formula, symmetry, case, method, remark, lowest stable charge [e]
cubic BAs, "F-43m, cubic", Mn interstitial defect, r²SCAN with HSE06 band edges, a lower state may be missing, -1